According to PET-MAD-S 1.6 (machine-learned potential), Nb3Zr2W3 in Immm has a softest optical mode frequency at q = 0 (negative if unstable) of 69.62 1/cm.
At the PET-OMat-S (machine-learned potential) level, BaPd₃Ni₂ in P6/mmm shows a softest optical mode frequency at q = 0 (negative if unstable) of 76.63 1/cm.
At the HSE06 level, Sc₂TaCo in Imm2 shows a softest optical mode frequency at q = 0 (negative if unstable) of 100.9 1/cm.
At the PBEsol level, MgCdCu₃Sn in P6₃mc shows a softest optical mode frequency at q = 0 (negative if unstable) of 51.85 1/cm.
According to SevenNet-l3i5 (machine-learned potential), In₆AlAs₆P in R3m has a softest optical mode frequency at q = 0 (negative if unstable) of 24.88 1/cm.
At the MACE-MPA-0 (machine-learned potential) level, Ba₂C₃ in Pnnm (remark: doubtful) shows a softest optical mode frequency at q = 0 (negative if unstable) of 58.45 1/cm.
According to HSE06, TiAg₂Al in P4/mmm has a softest optical mode frequency at q = 0 (negative if unstable) of 85.82 1/cm.
At the MACE-MPA-0 (machine-learned potential) level, ordered Cd₀.₂₅Hg₀.₂₅Zn₀.₅Te₀.₅Se₀.₅ in P1 shows a softest optical mode frequency at q = 0 (negative if unstable) of 34.04 1/cm.
According to HSE06, YInTi₂O₇ in Imma has a softest optical mode frequency at q = 0 (negative if unstable) of -113.5 1/cm.
According to PET-MAD-S 1.6 (machine-learned potential), YPdGa in P6̄2m has a softest optical mode frequency at q = 0 (negative if unstable) of 86.42 1/cm.
According to MACE-MPA-0 (machine-learned potential), Hf₄Mn₂Fe₃Co₃ in C2/m has a softest optical mode frequency at q = 0 (negative if unstable) of 68.96 1/cm.
At the PET-OMat-S (machine-learned potential) level, Ti₅Ru₃Ga₂ in P3m1 shows a softest optical mode frequency at q = 0 (negative if unstable) of 24.93 1/cm.